- α-Al2O3 (R-3c), Zn on Al's site next to a vacancy of O, charge 0, spin 1/2, about C1 symmetry, nucleus: Al with 5 O at 1.83 to 1.95 Å, 3.09 Å from the atom with the most spin: r2SCAN on HSE06 geometries (remark: the isotropic part lacks core polarization) a_iso(²⁷Al) 137 MHz, axial part b of the aluminum-27 hyperfine interaction (A∥ = A_iso + 2b) 12.6 MHz
- ZrSi2 (zirconium silicide) (No. 63), cleavage fracture on (100) planes, C49 phase with c < a < b, cleaved so that one atomic plane's atoms go partly to each side, leaving 1 Zr and 1 Si per cell on top of one surface and 1 Zr and 3 Si per cell on the other: r2SCAN+rVV10 on r2SCAN geometries (remark: not checked against measurements; r2SCAN probably overstates the clean faces' magnetism) Griffith work of fracture after relaxation in a 1×1 in-plane cell (both fracture surfaces together) 4.18 J/m2
- aqueous oxidation of the Si-B bond of SiH2(OH)-BH3⁻ (a cluster model of boron-doped silicon) by H2SO5, nonconcerted oxidation, 3 additional explicit H₂O, 1 M preformed etchant complex: LC-ωPBE-D3(BJ)/SMD//B3LYP-D4 (remark: this method missed its lab check) Gibbs energy of the fourth transition state relative to the separated reactants (B-O forms, Si-B breaks, O-O breaks and 2 H transfers, 25 °C) 84.4 kJ/mol, G(product complex) − G(separated reactants) at 25 °C -491.3 kJ mol⁻¹
- reaction Cu(cyclo[CH2CH2CHCHCH2CHCHCH])* → Cu* + cyclo[CH2CH2CHCHCH2CHCHCH]* on Al/Cu-terminated η2-CuAl(001) (axes b < c < a): r2SCAN+rVV10//rev-vdW-DF2 (remark: this method puts whole depositions too far uphill) ΔEr (each adsorbed species calculated separately) 0.28 eV
- Si2N2O (No. 36), substitutional vanadium impurity at the silicon site, charge -2, spin 3/2, about C1 symmetry, nucleus: Si with 1 O at 1.65 Å and 3 N at 1.65 to 1.76 Å, 2.99 Å from the atom with the most spin: PBEsol on HSE06 geometries (remark: the isotropic part lacks core polarization) Si-29 contact hyperfine constant -9.60 MHz, ²⁹Si anisotropic HFCC A_aniso (A∥ = A_iso + 2A_aniso) -0.27 MHz
- Ni(CH3NC(CH3)NCH2) adsorbed on Al-terminated NiAl(100): rev-vdW-DF2 (remark: this method missed its lab check) ΔEf [Ni(s), CH4(g), NH3(g), H2(g) reference] 1.96 eV
- 2H-WS2 (No. 194), N_S–N_S center, 2H polytype, at the measured lattice, charge 0, Cs symmetry, local vibrational mode: the 6th highest of 8, shared by the defect's N and N: r²SCAN harmonic wavenumber 568 1/cm, vibrational frequency in the harmonic approximation with both defect N atoms labeled as ¹⁵N rather than ¹⁴N 550 1/cm
- reaction of [Ru(C3H4N2)(H2O)5]²⁺ with C3H4N2 in water to give [Ru(C3H4N2)2(H2O)4]²⁺ and H2O, ligand, in any protonation state: imidazole: r2SCAN-D4/SMD//B3LYP-D4 with no outer waters (remark: the same calculation in ωB97M-V/SMD missed its lab check; the method's mean absolute error on like measurements is 10.1 log units) log K for binding at 25 °C 11.6
- GaN(10-10), with one NH2 on each top Ga and one H on each top N, reaction NH2* + H2O2 → OOH* + NH3 (surface group's replacement), 0.99 nm² cell: transition-state theory on HSE06-D3(BJ)//r2SCAN+rVV10 (remark: not checked against measurements) log10 reaction rate (s⁻¹ per free site, from the gas, 1 Torr, 100 °C) -1.9, log10 reaction rate (s⁻¹ per free site, from the gas, 1 Torr, 200 °C) -1.4, log10 reaction rate (s⁻¹ per free site, from the gas, 1 Torr, 300 °C) -1.1, log10 reaction rate (s⁻¹ per free site, from the gas, 1 Torr, 400 °C) -0.9, lg(k/s⁻¹) for passage over the barrier from the adsorbed state at 100 °C -0.6, lg(k/s⁻¹) for passage over the barrier from the adsorbed state at 200 °C 2.1
- glassy Hf2Si2O5N2, reaction Hf-O + HBr → Hf-Br + H-O of one molecule with one Hf-O bond, scission of a representative 1.97 Å bond, with 4 O and 2 N around the attacked hafnium and 2 Hf subtending 132° at the leaving oxygen: r2SCAN+rVV10 (remark: a learned potential made the glass; other bonds change too; the molecule falls apart with no barrier; the attacked bond doesn't fully break) zero-point energy correction to the reaction energy (relative to the free gas and the empty glass) 0.16 eV
- single Pd atom inserted into an amorphous SiN:H network with 20 at.% H, q = -1, average of the lowest-energy sites of the cells: r²SCAN (remark: this method missed its lab check; the glass is a bond-switching model; the guest binds to a flaw of the glass in some cells) nearest-neighbor distance of Pd 1.72 Å
- C (No. 227), Mg_C–Sn_C center, charge +1, spin 1/2, about Cs symmetry, nucleus: C with 4 C at 1.53 to 1.54 Å, 2.37 Å from the atom with the most spin, mean of 2 alike: r2SCAN on HSE06 geometries site spin magnetisation (Voronoi-cell integration) 0.016 electrons
- Si(100)-(2×1) with the dangling bond of every dimer atom saturated by one F, C atom (bonded to 3 H and N; C-N 1.47 Å; one of 2 alike) of intact adsorbed Zr(NMe2)4, areal coverage of 0.85 per square nanometer: PBEsol ΔSCF on r2SCAN+rVV10 geometries (remark: its lab check passed, but had no case like this; at best metastable, as a reacted form is lower) EB(C 1s) (adsorbate-free surface E_vac = 0, calibrated to one experimental line) 291.40 eV
- ZnS(110) (B3 structure) with a partially dissociated H2S layer (1:1 with surface Zn, one-third present as SH + H), those unreacted S-H bonds that were held in place (6 per cell) around the step S-H* + SiMe3(NMe2) → S-SiMe3* + HNMe2, slab model with a cell area of 1.2 nm²: finite-field PBEsol (remark: not checked against measurements; each bond is taken as a local mode) ΣI_IR of their stretches (before the step, E ∥ surface normal) 76 km/mol
- fluorinated anatase TiO2(001), with 4.7 terminal F per nm², recoil ejection of Ti from the surface, single trajectory, Ti bonded to 5 O atoms of the slab and 1.67 Å lower than the highest atom, given 15.93 eV of kinetic energy along the outward normal, 1.28 nm² supercell, T = 0 K: r2SCAN molecular dynamics polar emission angle of TiO2 on clearing the surface 3 °, parallel kinetic energy E∥ of TiO2 on clearing the surface 0.00 eV, internal kinetic energy E_kin,int of TiO2 on clearing the surface 0.15 eV, slab kinetic energy as TiO2 clears the surface 1.90 eV, maximum atomic displacement in the slab as the TiO2 clears the surface 0.56 Å
- clean β-Mo2N(001) slab, ordered monolayer of the carboxylic acid C9H18O2 (R-COOH → RCOO* + ½ H2, R = octyl), 1-molecule cell, 5.54 molecules/nm²: optB88-vdW on rev-vdW-DF2 geometries (remark: this kind of calculation missed its lab check; r2SCAN+rVV10's magnetism here may be an artefact; such changes were mostly too negative; noisy by about 0.05 eV) change in work function after coating (Δφ) -0.96 eV
- amorphous InGaZnO4 surface with OH at an areal density of 6.9 nm⁻², Cl atom (in Cl3HOTa; bonded to Ta; accepting an H bond from O; one of 2 alike) of the adsorbed product of the step O-TaCl4* + H2O → O-TaCl3(OH)* + HCl (earlier: TaCl5 binds at O-H and loses Cl as HCl), areal coverage of 0.86 per square nanometer: PBEsol ΔSCF on r2SCAN+rVV10 geometries (remark: not checked against measurements; one small patch, and a learned potential made the glass; the surface is metastable, as it has a lower form; the product may have lower forms) ΔBE Cl 2p3/2 vs. gaseous TaCl5 reference averaged over 5 Cl atoms bonded to Ta -2.42 eV
- gaseous MgCpCl, name: chloro(cyclopentadienyl)magnesium: binary-encounter-Bethe (BEB) theory on G0W0 levels//ωB97X-D3(BJ) (remark: this method missed its lab check) peak total electron-impact ionisation cross-section 17.6 Å²
- In-Ga-Zn oxide (amorphous, 10:1:1 metal atomic ratio), O atom (bonded to 4 In; 3.75 Å from the defect) at interstitial H (charge -1; as a hydroxyl; nearest metals Ga at 2.5 Å, In at 2.7 Å, In at 2.9 Å, In at 2.9 Å and In at 2.9 Å): r²SCAN (remark: not checked against measurements; a learned potential made the glass; metals trap two of the electrons, and in HSE06 such forms are almost never as stable as charge +1; without the cell's charged background, about 0.2 eV higher per unit of positive charge; with the core hole its sign may differ) O 1s binding energy shift in the initial-state approximation, relative to the O mean in the pristine film -0.10 eV, change in the atom's initial-state O 1s binding energy on introducing the defect 0.12 eV
- Er:Hf0.5Zr0.5O2 in the antipolar Pbca phase, 6.25 cation% Er, with compensating V_O on 1.56% of O sites, film constrained in plane to the (001) net of the polar phase, biaxially strained by -2%, own lowest-energy orientation, alloy modeled by one Hf15Zr15Er2O63 SQS: DFT-LDA (remark: not checked against measurements) minimum pseudocubic lattice parameter 4.911 Å, intermediate axis length of the pseudocubic unit cell 5.102 Å, longest pseudocubic lattice parameter 5.214 Å
- amorphous Ga-Zn oxide (Ga:Zn = 1:2), Ga atom (bonded to 4 O; 3.64 Å from the defect) at interstitial H (charge -1; as H on metal; nearest metals Ga at 1.6 Å, Zn at 2.9 Å, Zn at 3.1 Å, Ga at 3.2 Å and Zn at 3.4 Å): r²SCAN (remark: not checked against measurements; a learned potential made the glass; usually not the lowest form at this charge; without the cell's charged background, about 0.2 eV higher per unit of positive charge; with the core hole its sign may differ) Ga 1s binding energy shift in the initial-state approximation, relative to the Ga mean in the pristine film 0.17 eV, change in the atom's initial-state Ga 1s binding energy on introducing the defect -0.17 eV
- Os (P63/mmc), Na on Os's site: r²SCAN (remark: not checked against measurements) Na defect formation energy (reference: elemental bulk Na) 3.60 eV
- adsorbate-free CoSi2(111) cut to expose an intact Si-Co-Si sandwich layer, surface Co atom (bonded to 7 Si, and to O and Ru of the adsorbate; 0.7 Å below the adsorbate-free surface's top heavy atom) beside reacted RuO4 (split into O3Ru (on Co and Si) and O (on Co and Si)), areal coverage of 0.91 per square nanometer: PBEsol ΔSCF on r2SCAN+rVV10 geometries (remark: its lab check passed, but had no case like this; its calibration, in a metal, may not carry over; other products may be lower) Co 2p3/2 binding energy (referenced to the Fermi level, calibrated to one measured line) 778.15 eV
- ordered In0.5Al0.5P (No. 115), point defect Ag_i, at the chemical-potential limit giving the lowest formation energy, Δμ(Ag) = 0 eV (elemental reference): r2SCAN with HSE06 band edges (remark: a lower state may be missing; not checked against measurements) E_f(q = +1, EF = E_VBM) 0.65 eV, E_f(q = -1, EF = E_VBM) 4.93 eV, ΔHf (EF = E_VBM + Eg/2) 1.78 eV